Simulation summary

Q: What does PBE give for trigonal Sn7Si5 (P3m1) ((0001)-plane biaxial strain: -3%)?
A: The εzz (z normal to the (0001) plane) is 1.962 %.

Q: What does PBE give for tetragonal Fe5Rh4Cu (P4/m)?
A: The calculated density is 9.396 g/cm3, the mean distance to the closest neighbouring atom is 2.568 Å, the unit cell dimension a is 6.662 Å, the length of lattice vector c is 3.004 Å and the Cu-site bond length averaged over the 8 nearest neighbours is 2.548 Å.

Task: estimate the HSE06@PBE result for trigonal ordered In0.5Ga0.25Al0.25N (P3m1) (+1.6% equibiaxial strain in (0001), other strain components zero).
Answer: theoretical bandgap energy 1.45 eV

Q: What does optB86b-vdW+U give for monoclinic MnHg2Te3 (Cm) (under +3% shear between [010] and [001])?
A: The largest atomic spin magnetic moment is 4.415 Bohr magnetons.

Q: What does MACE-MPA-0 (machine-learned potential) give for tetragonal CaTi2SnO6 (P4/mmm)?
A: The elastic stiffness constant C44 is 84.55 GPa.

Q: What does PBEsol give for InGaAl2N4 (Pm) (+2.25% biaxial strain in the (010) plane)?
A: The volume is 12.2 Å3/atom.

Task: estimate the PET-MAD-S 1.6 (machine-learned potential) result for orthorhombic In2Ga2PBi3 (Pmm2).
Answer: formation energy per atom -0.09 eV/atom

Task: estimate the LDA result for monoclinic TaNbC (P2/m).
Answer: formation energy per atom -0.58 eV/atom

Task: estimate the r²SCAN+D4 result for LaAlO3 (Imma) (+1.2% biaxial strain in the (001) plane).
Answer: total energy per atom referenced to zero strain 3.892 meV/atom and mean in-plane stress σ∥ (positive = tensile) 5.266 GPa

Q: What does PET-OMat-S (machine-learned potential) give for cubic ordered BeTe0.25Se0.75 (P-43m)?
A: The volume is 18.7 Å3/atom.

Task: estimate the r2SCAN result for monoclinic W2Mo2Ru3Rh (Pm) (uniaxially strained by -2.4% along [100]).
Answer: longest Mo bond length in the first coordination shell 2.789 Å and strain averaged over the two transverse directions 0.842 %

Task: estimate the GFN1-xTB (tight binding) result for monoclinic W3VS2Se6 (Pm).
Answer: volume 17.6 Å3/atom

Task: estimate the PBEsol result for cubic Mn3IrN (Pm-3m) ((001)-plane biaxial strain: -0.5%) (remark: doubtful).
Answer: density of states N(E) averaged over approximately EF ± 0.2 eV 1.250 states/eV per atom, total energy per atom referenced to zero strain 1.245 meV/atom and mean in-plane stress σ∥ (positive = tensile) -3.679 GPa

Q: What does PET-OMat-S (machine-learned potential) give for Zr5AgSb3 (P63/mcm) (+1.6% uniaxial strain along [11-20], other dimensions held)?
A: The total energy per atom referenced to zero strain is 3.293 meV/atom and the axial stress under uniaxial loading (tensile positive) is 3.004 GPa.

Task: estimate the MS2 result for triclinic H12CuSnN2O6 (P-1) (+3% equibiaxial strain in (100), other strain components zero).
Answer: magnetization M 0.05 μ_B/atom

Task: estimate the rigid-ion Morse (force field) result for MgZnO2 (P4/mmm).
Answer: volume 10.6 Å3/atom